MgFe$_2$PdO$_6$ (#146), transition: Néel by HSE06 fit to orders, Monte Carlo -> Néel temperature T$_N$ from a fit to HSE06 energies of magnetic orderings 106 K
Y$_4$BeBr$_5$ (#12) by r²SCAN+rVV10 -> magnetic moment per atom 0.00 μ_B/atom
V2Ni21B6 (Fm-3m), no spin by r²SCAN -> calculated E$_g$ 0.00 eV
chalcopyrite Ga$_{0.5}$Al$_{0.5}$As, (211) facet by r²SCAN -> surface energy 0.93 J m-2
Ca$_{23}$CrHf$_4$O$_{32}$ (#10) by r²SCAN0 -> volume 14.2 Å³ per atom
Sc15In16ZrS48 (P1) by HSE06+D3 -> volume 22.4 Å³ per atom
LiMnSiO$_4$ (#63) by r²SCAN -> highest magnetic moment on any atom 3.25 μB, magnetisation μ$_{0M}$ 0.00 T, energy advantage of parallel spin alignment over the best alternative arrangement -3 meV per magnetic atom
Hf$_6$C (#162) by r²SCAN -> calculated E$_g$ 0.00 eV
Ti$_3$CN$_2$ (#71), (010) facet by r²SCAN (remark: on (010), N next to Ti, H to C) -> dissociative chemisorption energy of NH$_3$ with fragments on neighbouring sites at the r²SCAN level -0.01 eV
rhombohedral CaNbN₂ (R-3m, No. 166) by r²SCAN -> ΔE$_f$ -1.38 eV atom⁻¹
LiMg$_7$ (#187) by r²SCAN -> volume 22.1 Å³ per atom
Pr$_{17}$Dy$_6$InO$_{36}$ (#1) by HSE06 (remark: 4f levels left out) -> calculated E$_g$ 4.97 eV